Mg5Rh6Sn in Cmmm, (010) surface, 19.7 Å film; rMS-RPBEl (remark: doubtful: it includes the strain energy of another functional's geometry); surface energy: 1.7 J/m²
Al2Ga6P3As5 in Pm, Ga(Al)⁰ defect (site 1 of 2), 32-atom supercell, elemental reference states; r2SCAN+D3(BJ); formation energy: 0.3 eV
Ir8V, thin film exposing the (110) face, film thickness ~11 Å, {100}-oriented with respect to the parent cubic axes, Rh in place of the outermost Ir; SOGGA; calculated band gap: 0.0 eV
Ru2TiGe in Fm-3m; DFT (r2SCAN); volume: 14 Å³ per atom
MnInF3 in Ama2, (100) slab, film 6.1 angstroms in thickness; BEEF-vdW (remark: not the ground state); largest spin moment on one atom: 4.535 μB
TaLiNa2S4 in P-42m, Ta(Li)⁰ defect, 32-atom supercell, elemental reference states; SCAN (remark: doubtful: it includes the strain energy of another functional's geometry); formation energy: 2.7 eV
MoWSTe3 in P21/m; TPSS; calculated band gap: 0.7 eV
BaZnIn3 in I4mm, (100) surface, 4.7 Å film; hybrid DFT (HSE06); calculated band gap: 0.0 eV
NbBiBa2O6 in C2/c, Zr(Bi) defect, 1 out of 4; DFT (r2SCAN); substitution energy: -5.9 eV
Sr2NiCuAs2 in P-6m2, neutral C interstitial, 24-atom cell; HSE12s (remark: doubtful); density of states within about 0.4 eV of the Fermi level: 0.194 states/eV per atom
tetragonal MnN, vanadium replacing Mn, 1 out of 16; DFT-PBEsol; density of states within about 0.4 eV of the Fermi level: 0.559 states/eV per atom; spin polarisation near the Fermi level: -3.53 %; largest spin moment on one atom: 2.737 μB
PdRhLaP2 in P4/nmm; DFT-PBEsol; bulk modulus: 157 GPa